When H interstitial transport along the (113) twin in C54-structured TiSi₂ (axes labelled shortest to longest as a, b, c) is calculated with RPBE (remark: not checked against measurements), the defect segregation energy, E_seg, from the TiSi₂ bulk to the boundary (negative for attraction) is -0.57 eV.